Formula, Space group, Theory, Remark, Formation energy [eV per atom]
HfSH2, R3m, LDA, -, -1.11
As1 Cu1 In2 S2, I4̄m2, LDA, -, -0.43
ordered AlP₀.₄Sb₀.₆, R3m, GAM, -, 0.33
ordered Ba₀.₅Ca₀.₅S, P6₃/mmc, N12, -, -1.93
ordered Mg₀.₂Zn₀.₈S, R3m, HSE06, doubtful: it includes the strain energy of another functional's geometry, -1.09
AgSr2Br5, C2/c, optB88-vdW, doubtful: it includes the strain energy of another functional's geometry, -2.03
Al1 Ni1 Ru1 Ti1, P4mm, r2SCAN, -, -0.72
Ge2 Si2 Ta1 Ti1, C2, PET-OMAD-S (machine-learned potential), -, -0.51
La2PtGa3, Imm2, PBEsol, -, -0.83
H1 N1 Sr1, I4mm, SCAN, -, -0.83
Ag5 Co1, P4/mmm, PBEsol, -, 0.19
Hf1 Pd2, P6/mmm, PET-OMat-S (machine-learned potential), -, -0.56
ordered NbAs₀.₅P₀.₅, Cm, r2SCAN+rVV10, -, -0.97
C2 La2 Si1 Sn1 Y4, I4/mmm, r2SCAN, -, -0.61
Cd2 In1 N4 P1, Pmn2₁, LDA, doubtful: it includes the strain energy of another functional's geometry, -0.34
In1 Ir3 V2, P4/mmm, LDA, doubtful: it includes the strain energy of another functional's geometry, -0.36
Al1 Co1 Cu1, I4mm, HSE06, doubtful: it includes the strain energy of another functional's geometry, -0.02
ordered Mg₀.₇₅Zn₀.₂₅O, P6̄m2, PBEsol, -, -2.43
Al6 Fe2 Hf1 Os1 Ti2, Cm, r2SCAN, -, -0.36
Ca4TaNbN6, C2, r2SCAN, -, -1.44
Hf1 S6 Si2, P3̄1m, r2SCAN+D3(BJ), -, -1.02
W2IrCo, Pmmm, PBEsol, -, -0.12
C1 O3 Sb1, R3̄m, LDA, -, -1.32
NaAgSe, P63/mmc, r2SCAN, -, -0.71
C1 F1 Sr1, C2/m, SevenNet-0+D3(BJ) (machine-learned potential), -, -1.99
Mg3PCl3, Pm, SCAN, -, -1.56
Au8 Mn3 Ti1, Immm, MACE-MPA-0 (machine-learned potential), -, -0.21
ordered BeBr₁.₅I₀.₅, Cm, LDA, -, -1.19
CaPbCdO2ICl, Cm, MACE-MPA-0+D3(BJ) (machine-learned potential), -, -1.77
Ba6S5, C2/m, LDA, doubtful: it includes the strain energy of another functional's geometry, -1.99
Cs1 H6 Ir1 Sr1, F4̄3m, HSE06, doubtful: it includes the strain energy of another functional's geometry, -0.52
titanium(IV) nitride (Ti₃N₄), Pnma, optB88-vdW, doubtful: it includes the strain energy of another functional's geometry, -1.59